Computed values

Q: What does AM05 give for SrZn2Pd3 [P6/mmm] (remark: doubtful: the cell and its end members may not have kept one structure)?
A: The energy of mixing from SrZn5 and SrPd5 in the P6/mmm structure is -339.5 meV/atom.

Task: estimate the AM05 result for Al₄As₃Bi [Amm2].
Answer: energy of formation -0.21 eV per atom

Task: estimate the DFT-PBEsol result for argutite (GeO₂) (-2% uniaxial strain along [001]).
Answer: energy relative to the unstrained cell 5.163 meV/atom and uniaxial stress, positive in tension -8.847 GPa

Q: What does DFT-r2SCAN give for Nb₂Sc₅O₁₂ [C2/m] (-1% biaxial strain in the (100) plane)?
A: The density of states within about 0.4 eV of the Fermi level is 0.058 states/eV per atom, the energy relative to the unstrained cell is 1.976 meV/atom and the mean in-plane stress, positive in tension is -2.832 GPa.

Task: estimate the DFT-PBEsol result for CdK₂GeS₄ [I4̄].
Answer: volume 26.4 Å³ per atom

Q: What does BEEF-vdW give for AlHfC₂ [P4/mmm] (remark: without LO-TO splitting)?
A: The top optical phonon is 643 cm⁻¹.

Task: estimate the PET-OMat-S+D3(BJ) (machine-learned potential) result for Co₄P₄SeS₃ [R3].
Answer: shear modulus (Hill average) 122.0 GPa, Young's modulus (Hill average) 291.7 GPa, highest zone-centre vibration of the computed cell 462.6 cm⁻¹, energy of mixing from CoPS and CoPSe in the P213 structure 11.62 meV/atom, Poisson's ratio (Hill average) 0.195 and longitudinal speed of sound in a polycrystal 7.548 km/s

Q: What does MS-B86bl give for SnInAg [P4₂/mmc]?
A: The energy of formation is -0.05 eV per atom.